Simulation summary

r2SCAN-D4//ωB97X-D3(BJ) run on the gas-phase reaction Hf(CH3)2Cp2 + cyclo[OSiH2OSiH2OSiH2] → Hf(OSiH2OSiH2OSiH2(cyclo[CHCHCHCHCH]))(CH3)2Cp, second reactant: a molecular model of a siloxane ring of three Si; surface modeled: silica (remark: not checked against measurements) finished: H(products) − H(reactants) at 298 K = 39.6 kJ mol⁻¹
ωB97M-V//PBE0-D3(BJ) run on the gas-phase reaction TiH4 + H2O → TiH3(OH) + H2 (remark: not checked against measurements) finished: molar enthalpy of reaction, Δ_rH_m, at 298 K = -193.3 kJ mol⁻¹, ΔG (298 K, 1 bar) = -194 kJ mol⁻¹, ΔG (500 K, 1 bar) = -194 kJ mol⁻¹, ΔG (700 K, 1 bar) = -194 kJ mol⁻¹
r2SCAN-D4//ωB97X-D3(BJ) run on gas-phase ligand exchange Ru(CH3)Cp(CO)2 + BH3 → RuHCp(CO)2 + BH2CH3 (remark: not checked against measurements) finished: H(products) − H(reactants) at 298 K = -86.5 kJ mol⁻¹
r2SCAN-D4//PBE0-D3(BJ) run on gas-phase reaction SnI4 + HF → SnFI3 + HI (remark: not checked against measurements) finished: molar enthalpy of reaction, Δ_rH_m, at 298 K = 44.9 kJ mol⁻¹
PW6B95-D3(BJ)//ωB97X-D3(BJ) run on gas-phase reaction CoCp(CO)2 + Si(CH3)(OSiH3)3 → Co(CH3)(CO)2 + Si(OSiH3)3(cyclo[CHCHCHCHCH]), second reactant: a molecular model of a methyl; surface modeled: a low-k organosilicate (remark: not checked against measurements) finished: H(products) − H(reactants) at 298 K = 217.1 kJ mol⁻¹
PBE0-D3(BJ) run on the gas-phase reaction Zr(vinyl)4 → ZrH(vinyl)3 + C2H2 (remark: not checked against measurements) finished: molar enthalpy of reaction, Δ_rH_m, at 298 K = 186.6 kJ mol⁻¹, entropy of reaction at 298 K and 1 bar = 119 J/(mol K)
PW6B95-D3(BJ)//ωB97X-D3(BJ) run on the gas-phase abstraction MoCl4 + H → MoCl3 + HCl (remark: the same calculation in ωB97M-V missed its lab check on transition metals' reaction enthalpies) finished: H(products) − H(reactants) at 298 K = -89.7 kJ mol⁻¹
r2SCAN-D4//PBE0-D3(BJ) run on gas-phase reaction Al(CH2CHCH2)I2 → AlI + CH2CHCH2I (remark: not checked against measurements) finished: 298 K enthalpy of reaction = 274.1 kJ mol⁻¹
CCSD(T)//ωB97X-D3(BJ) run on gas-phase addition of NH3 to MoOCl4 to form Mo(NH2)(OH)Cl4 (remark: not checked against measurements) finished: H(products) − H(reactants) at 298 K = 80.1 kJ mol⁻¹
PBE0-D3(BJ) run on gas-phase reaction TiCp(OMe)3 + NH3 → TiCp(NH2)(OMe)2 + MeOH (remark: not checked against measurements) finished: molar enthalpy of reaction, Δ_rH_m, at 298 K = 62.0 kJ mol⁻¹, entropy of reaction at 298 K and 1 bar = 13 J/(mol K)
CCSD(T)//PBE0-D3(BJ) run on gas-phase reaction ZnMe(nPr) → ZnHMe + propene (remark: not checked against measurements) finished: molar enthalpy of reaction, Δ_rH_m, at 298 K = 99.1 kJ mol⁻¹
ωB97M-V//PBE0-D3(BJ) run on gas-phase reaction Si(iPr)(NMe2)3 → SiH(NMe2)3 + propene (remark: not checked against measurements) finished: molar enthalpy of reaction, Δ_rH_m, at 298 K = 116.3 kJ mol⁻¹, ΔG (298 K, 1 bar) = 60 kJ mol⁻¹, ΔG (500 K, 1 bar) = 22 kJ mol⁻¹, ΔG (700 K, 1 bar) = -16 kJ mol⁻¹
r2SCAN-D4//ωB97X-D3(BJ) run on the gas-phase oxidative addition Pt(CH3)2(CO)2 + H2 → PtH2(CH3)2(CO)2 (remark: the same calculation in ωB97M-V missed its lab check on transition metals' reaction enthalpies) finished: H(products) − H(reactants) at 298 K = 61.8 kJ mol⁻¹
ωB97M(2)//PBE0-D3(BJ) run on gas-phase reaction PF3 → PF2 + F finished: 298 K enthalpy of reaction = 545.8 kJ mol⁻¹
ωB97M-V//PBE0-D3(BJ) run on gas-phase reaction Al(N(CH3)2)(C2H5)2 → Al(C2H5)2 + N(CH3)2 (remark: not checked against measurements) finished: 298 K enthalpy of reaction = 401.6 kJ mol⁻¹
ωB97M-V//PBE0-D3(BJ) run on gas-phase reaction WBr6 + NH3 → WBr5(NH2) + HBr (remark: not checked against measurements) finished: molar enthalpy of reaction, Δ_rH_m, at 298 K = -9.1 kJ mol⁻¹, ΔG (298 K, 1 bar) = -14 kJ mol⁻¹, ΔG (500 K, 1 bar) = -18 kJ mol⁻¹, ΔG (700 K, 1 bar) = -23 kJ mol⁻¹
r2SCAN-D4//ωB97X-D3(BJ) run on the gas-phase reaction WCl5 + SiH(NH2)3 → WHCl4 + SiCl(NH2)3, second reactant: a molecular model of a hydride on nitride; surface modeled: silicon nitride (remark: not checked against measurements; strong spin-orbit coupling is left out) finished: H(products) − H(reactants) at 298 K = -25.5 kJ mol⁻¹
ωB97M-V//PBE0-D3(BJ) run on the gas-phase reaction YH3 + NH3 → YH2(NH2) + H2 (remark: not checked against measurements) finished: molar enthalpy of reaction, Δ_rH_m, at 298 K = -111.5 kJ mol⁻¹, ΔG (298 K, 1 bar) = -107 kJ mol⁻¹, ΔG (500 K, 1 bar) = -104 kJ mol⁻¹, ΔG (700 K, 1 bar) = -102 kJ mol⁻¹
PBE0-D3(BJ) run on gas-phase reaction GaH3 + NH3 → GaH2(NH2) + H2 (remark: not checked against measurements) finished: molar enthalpy of reaction, Δ_rH_m, at 298 K = -36.8 kJ mol⁻¹, entropy of reaction at 298 K and 1 bar = -16 J/(mol K)
PW6B95-D3(BJ)//ωB97X-D3(BJ) run on gas-phase formation of InH(CH3)2 and CH3SiH2SiH3 from In(CH3)3 and Si2H6 via ligand exchange (remark: not checked against measurements) finished: H(products) − H(reactants) at 298 K = -19.2 kJ mol⁻¹
ωB97M-V//PBE0-D3(BJ) run on gas-phase reaction Sn(tBu)4 → SnH(tBu)3 + Me2C=CH2 (remark: not checked against measurements) finished: molar enthalpy of reaction, Δ_rH_m, at 298 K = 77.9 kJ mol⁻¹, ΔG (298 K, 1 bar) = 16 kJ mol⁻¹, ΔG (500 K, 1 bar) = -26 kJ mol⁻¹, ΔG (700 K, 1 bar) = -66 kJ mol⁻¹
PBE0-D3(BJ) run on gas-phase reaction WCp2H2 + NH3 → WCpH2(NH2) + CpH (remark: not checked against measurements) finished: molar enthalpy of reaction, Δ_rH_m, at 298 K = 202.8 kJ mol⁻¹, entropy of reaction at 298 K and 1 bar = 58 J/(mol K)
r2SCAN-D4//PBE0-D3(BJ) run on the gas-phase reaction H2O2 → 2 OH (remark: not checked against measurements) finished: 298 K enthalpy of reaction = 192.0 kJ mol⁻¹
RPBE//PBE0-D3(BJ) run on the gas-phase reaction SiBr3Cl → SiBr3 + Cl (remark: not checked against measurements) finished: 298 K enthalpy of reaction = 387.7 kJ mol⁻¹